Computed values

| Formula | Space group | Case | Method | Result |
|---|---|---|---|---|
| CuPt<sub>2</sub>W | Pmmm, no. 47 | - | GGA-PBEsol | transverse speed of sound in a polycrystal 2.519 km/s; elastic Debye temperature 346.3 K |
| AuCa<sub>2</sub>Ga<sub>3</sub> | Cm, no. 8 | [001] axis strained by -2.4%, remaining dimensions unchanged | r²SCAN | lowest optical phonon at the zone centre (negative if imaginary) 72.26 cm⁻¹ |
| Sc5AgSe8 | F-43m | - | HSE | formation energy -1.73 eV per atom |
| PSN | R-3, no. 148 | - | SevenNet-l3i5 (machine-learned potential) | volume 13.8 Å³ per atom |